Crystal & Symmetry & Functional & Excess enthalpy over a mechanical mixture of P4/nmm Na$_5$PO$_4$Te and P4/nmm Na$_5$AsO$_4$Te [meV/atom] \\
\hline
Na$_{10}$AsPO$_8$Te$_2$ & P$\bar{4}$m2 & r²SCAN & 0.729 \\